Computed values

formula  space group  case  theory  remark  result  experiment
tetragonal platinum(II) sulfide  -  pressure: 9 GPa  WC  -  calculated band gap 0.50 eV  PtS (P42/mmc) at ambient pressure: optical gap 0.8 eV (300 K, direct)
EuInAlGe2  P3m1  -  PET-OMat-S (machine-learned potential)  -  lowest optical phonon at the zone centre (negative if imaginary) 65.62 cm⁻¹  -
YB2 (yttrium diboride)  I4/mmm  -  r2SCAN meta-GGA  without LO-TO splitting  top optical phonon 1126 cm⁻¹  -
ZrGe2O6  P-31m  -  GGA-PBEsol  -  energy of formation -2.35 eV per atom  -